## Cl-decorated O vacancy near the interface of amorphous HfO<sub>2</sub> on amorphous In<sub>2</sub>O<sub>3</sub>, at a depth of 1.0 Å in amorphous HfO<sub>2</sub> from interface 1
HISS results
remark: one site in one model; includes a wider rearrangement of the stack; the same calculation in HSE06 missed its lab check
(+3/+1) charge transition level above the VBM of amorphous In<sub>2</sub>O<sub>3</sub>: 1.41 eV